crystal	symmetry	case	method	remark	ΔE relative to the Im-3m configuration [meV/atom]
ordered Cs0.25Rb0.75Au	P4/mmm, #123	P4/mmm order with 33% unlike pairs	PET-OMAD-S (machine-learned potential)	-	-1.299
Fe4Co3Ni	P4/mmm, #123	P4/mmm order with 50% unlike pairs	PET-OMat-S (machine-learned potential)	-	-0.938
Ru3RhAl4	P4/mmm	P4/mmm order with 33% unlike pairs	LAK	doubtful: it includes the strain energy of another functional's geometry	-1.021
Mg3ScAg4	P4/mmm, #123	P4/mmm order with 50% unlike pairs	PET-MAD-S 1.6 (machine-learned potential)	-	-27.69
Co4Al3Fe	P4/mmm, #123	P4/mmm order with 33% unlike pairs	LDA	doubtful: it includes the strain energy of another functional's geometry	11.74